DFT results

Compound	Space group	Case	Theory	Remark	Substitution energy [eV]
F6GaTi	R-3	Sn_Ti defect, 1 in 4	BLYP	doubtful: it includes the strain energy of another functional's geometry	3.41
Se5TaTe3W3	P3m1	As_Se defect (site 1 of 5), 1 in 15	r²SCAN	doubtful: it includes the strain energy of another functional's geometry	1.42